Computed values

* CaLi2Na2P2 (R-3m): HSE06 theoretical band gap 1.92 eV
* C3Ca3Cl2 (C2/m): DD-RSH-CAM theoretical band gap 2.86 eV
* cubic perovskite CaCsF3 (Pm-3m): HSE06 theoretical band gap 9.24 eV
* Na2HgS2 (I4/mmm): HSE06 theoretical band gap 2.60 eV
* PdICl (Pc): rev-vdW-DF2 theoretical band gap 0.42 eV
* InIr2NbS6 (R3): HSE06 theoretical band gap 1.04 eV
* NaCaBi (F-43m): HSEsol theoretical band gap 1.57 eV
* CsIrLaO6 (P312): r2SCAN theoretical band gap 0.08 eV